First-principles data

| Crystal | Space group | Case | Theory | Nearest-neighbour Ce–N distance, charge state +1 [Å] | Distance of the Ce atom from the lattice site, charge +1 [Å] | Nearest-neighbour Ce–N distance, charge state 0 [Å] | Distance of the Ce atom from the lattice site, charge 0 [Å] |
|---|---|---|---|---|---|---|---|
| InAl7N8 | Cm | Ce dopant on an Al site (Ce_Al), alloy with ordered site occupancy, 2a crystallographic site with 4 adjacent nitrogen atoms, 1.91 Å away on average | r2SCAN | 2.17 | 0.06 | 2.25 | 0.04 |